rVV10 run on BAs (Fmm2), sheet, 1 layer finished: formation energy = 0.50 eV atom⁻¹